DFT results

Calculations on NbW3Se2S6 (space group Pm) with r²SCAN+D3(BJ) (remark: doubtful: the cell and its end members may not have kept one structure) yield an energy of mixing from NbW3Se8 and NbW3S8 in the Pm structure of -7.820 meV/atom.